Calculated properties

CoPSe in Pbca, (001) surface, 16.6 Å film / WC (remark: doubtful: it includes the strain energy of another functional's geometry) / surface energy 0.85 J/m²
cobalt sulfarsenide (CoAsS) in Pca21, orthorhombic, (010) surface, t_film = 5.5 Å / r2SCAN / surface energy 1.30 J/m²
EuCdPb in P63mc, hexagonal, (11-20) surface, t_film = 7.5 Å / HSE06 (remark: doubtful: it includes the strain energy of another functional's geometry) / surface energy 0.68 J/m²
YSc4 in I4/m, (110) surface, 15.5 Å film / HSE06 (remark: doubtful: it includes the strain energy of another functional's geometry) / surface energy 1.27 J/m²
Li2BaSrBi2 in P-3m1, trigonal, (11-20) surface, t_film = 4.9 Å / PBEsol / surface energy 0.56 J/m²
V2Mo in I4/mmm, tetragonal, (110) surface, t_film = 8.5 Å / LDA (remark: doubtful: it includes the strain energy of another functional's geometry) / surface energy 2.98 J/m²
Ti4CO in I41md, tetragonal, (110) surface, t_film = 9.9 Å / HSE06 (remark: doubtful: it includes the strain energy of another functional's geometry) / surface energy 2.89 J/m²
Rh2Co3 in R-3m, (10-11) surface, 8.9 Å film / r2SCAN / surface energy 2.36 J/m²
LaY5As6 in C2/m, (010) surface, 12.3 Å film / HISS (remark: doubtful: it includes the strain energy of another functional's geometry) / surface energy 1.50 J/m²
La3Cu in Pnma, orthorhombic, (100) surface, t_film = 7.0 Å / WC (remark: doubtful: it includes the strain energy of another functional's geometry) / surface energy 1.09 J/m²
Rh3In in Pmmn, orthorhombic, (100) surface, t_film = 6.8 Å / r2SCAN / surface energy 1.54 J/m²
Ti3Rh in Cmcm, orthorhombic, (001) surface, t_film = 8.8 Å / r2SCAN / surface energy 2.18 J/m²
BaScCuSe3 in P21/m, (010) surface, 4.0 Å film / AM05 (remark: doubtful: it includes the strain energy of another functional's geometry) / surface energy 0.46 J/m²
ZrPdSn in P63/mmc, hexagonal, (10-10) surface, t_film = 12.1 Å / r2SCAN / surface energy 1.51 J/m²
Co2Ni2GeSi3 in Fmm2, orthorhombic, (110) surface, t_film = 8.8 Å / HISS (remark: doubtful: it includes the strain energy of another functional's geometry) / surface energy 1.11 J/m²
Pb2SnSTe2 in P3m1, trigonal, (11-20) surface, t_film = 6.6 Å / HSE06 / surface energy 0.33 J/m²
SbAs2Se6 in C2/c, monoclinic, (110) surface, t_film = 15.8 Å / vdW-DF3-opt2 (remark: doubtful: it includes the strain energy of another functional's geometry) / surface energy 0.32 J/m²
LaBS3 in P21/m, monoclinic, (100) surface, t_film = 15.1 Å / LAK (remark: doubtful: it includes the strain energy of another functional's geometry) / surface energy 0.29 J/m²
CuTeSe in P213, cubic, (001) surface, t_film = 6.3 Å / LDA (remark: doubtful: it includes the strain energy of another functional's geometry) / surface energy 0.35 J/m²
LaRhSn3 in I4mm, tetragonal, (100) surface, t_film = 9.5 Å / PET-MAD-S 1.6 (machine-learned potential) / surface energy 0.83 J/m²
AgCu3Ni2Sn2 in R-3m, rhombohedral, (11-20) surface, t_film = 8.6 Å / MACE-MPA-0 (machine-learned potential) / surface energy 0.85 J/m²
K2MnGeF6 in R-3, rhombohedral, (10-10) surface, t_film = 3.5 Å / PBEsol+U (remark: doubtful: it includes the strain energy of another functional's geometry) / surface energy 0.33 J/m²
SrIr2Si2 in I4/mmm, tetragonal, (100) surface, t_film = 8.2 Å / LDA (remark: doubtful: it includes the strain energy of another functional's geometry) / surface energy 1.84 J/m²
CsAsH in C2/m, (010) surface, 5.6 Å film / r2SCAN+D3(BJ)+SOC (remark: doubtful: it includes the strain energy of another functional's geometry) / surface energy 0.33 J/m²